DFT results

crystal & symmetry & functional & remark & result \\
\hline
Ti₆Cr₇ & R3̄m & r²SCAN & - & Curie point temperature 19 K; TMF 27 K; θCW 27 K; magnon bandwidth 34 meV \\
Ag2BiV3S6 & P-62m & r²SCAN & metallic, and in good metals electrons carry most of the heat & K/μ 1.81; vl 4.44 km s⁻¹; transverse speed of sound 2.50 km s⁻¹; vm 2.78 km s⁻¹; Debye temperature 315 K; minimum phonon thermal conductivity 0.76 W/m-K \\
Fe2CoPd9 & P4/mmm & r²SCAN & metallic, and in good metals electrons carry most of the heat & K/μ 2.76; vl 5.01 km s⁻¹; transverse speed of sound 2.47 km s⁻¹; vm 2.78 km s⁻¹; Debye temperature 340 K; minimum phonon thermal conductivity 0.94 W/m-K \\
Mg2Ni3Zn & R-3m & r²SCAN & - & CIELAB lightness 82; a* value 2; b* 17; C* (CIELAB color) 17 \\